[DFT (PBEsol)] tetragonal aluminum thallium antimonide AlTlSb2 (space group I-42d): volume = 32.6 Å³ per atom
[r2SCAN meta-GGA] rhombohedral Ga7As4Sb3 (space group R3m), under 2 GPa pressure: volume = 24.6 Å³ per atom
[r2SCAN meta-GGA] tetragonal Sc3LuS4F4 (space group I4mm), +1.5% equibiaxial strain in (110): volume = 14.4 Å³ per atom
[r2SCAN+D3(BJ)-ATM] rhombohedral indium silicide In6Si5 (space group R-3c): volume = 23.6 Å³ per atom